Computed values

gas-phase reaction AsCl2(SMe) → AsCl2 + SMe | PBE0-D3(BJ) | As-S internuclear distance to the outgoing ligand in the undissociated reactant 2.209 Å | total Wiberg-Mayer bond order to the leaving ligand 1.05 | inverse compliance constant of the breaking bond 202 N/m | sum of Bader atomic charges over the leaving ligand in the reactant -0.22 e | electronic dissociation energy to unrelaxed fragments 254 kJ mol⁻¹